- V2Pd (space group P4/nmm): DFT (r2SCAN) a-axis length 2.980 Å, lattice constant c 9.328 Å, mass density 8.353 g/cc, average nearest-neighbour interatomic distance 2.569 Å